GdYRu2Si4 in Pm by DFT (r2SCAN) => electrons per atom (filled shells, Gd 5d) 2.3, band centre from the Fermi level (filled shells, Gd 5d) -2.68 eV, electrons per atom (filled shells, Gd 4f) 7.0, band centre from the Fermi level (filled shells, Gd 4f) -5.27 eV, electrons per atom (filled shells, Y 4d) 2.1, band centre from the Fermi level (filled shells, Y 4d) -2.60 eV
Mg2Au4AlSn in R-3m by DFT (r2SCAN) => electrons per atom (filled shells, Sn 5p) 3.4, band centre from the Fermi level (filled shells, Sn 5p) -3.76 eV
C11H6AgNO4 in P-1 by r²SCAN+rVV10 => electrons per atom (filled shells, Ag 4d) 9.9, band centre from the valence band top (filled shells, Ag 4d) -1.43 eV, electrons per atom (filled shells, C 2p) 2.5, band centre from the valence band top (filled shells, C 2p) -5.24 eV, electrons per atom (filled shells, O 2p) 4.6, band centre from the valence band top (filled shells, O 2p) -3.97 eV
LaCoN3 in Cmmm by DFT (r2SCAN) => electrons per atom (filled shells, La 5d) 1.5, band centre from the Fermi level (filled shells, La 5d) -2.95 eV, electrons per atom (filled shells, La 4f) 0.2, band centre from the Fermi level (filled shells, La 4f) -2.02 eV, electrons per atom (filled shells, Co 3d) 7.5, band centre from the Fermi level (filled shells, Co 3d) -1.92 eV